Simulation summary

Calculations on TaPtZn2 in P4mm with r²SCAN yield a N(E) within ~0.2 eV of E<sub>F</sub> of 0.281 states/eV per atom and a mean carrier speed at the Fermi energy of 6.122 10⁵ m/s. With r2SCAN+SOC, we obtain for the MgAuIn (110) surface in F-43m (6.8 Å film) a N(E) within ~0.2 eV of E<sub>F</sub> of 0.538 states/eV per atom. With GGA-PBEsol, we obtain for ScNiCu in Cmcm a N(E) within ~0.2 eV of E<sub>F</sub> of 0.747 states/eV per atom, a Hill-averaged shear modulus G<sub>H</sub> of 43.52 GPa, an isotropic Young's modulus in the Voigt–Reuss–Hill (VRH) scheme of 117.4 GPa, a ν<sub>VRH</sub> of 0.348, a longitudinal sound speed in the polycrystalline material of 5.364 km/s and a S-wave velocity of the polycrystalline material of 2.587 km/s. With GGA-PBEsol, we obtain for a slab cut parallel to the (110) plane of MgCu<sub>5</sub> (about 10 Å thick ({311} on the underlying cubic axes), with Ag for the outermost Cu) a N(E) within ~0.2 eV of E<sub>F</sub> of 0.325 states/eV per atom.